Crystal & Functional & Remark & ΔE of dissociation at 0 K [eV] \\
\hline
gas-phase dissociation AsH2(OiPr)⁻ → AsH(OiPr)⁻ + H & ωB97M-V//ωB97X-D3(BJ) & not checked against measurements; the ion is at best metastable & 1.55 \\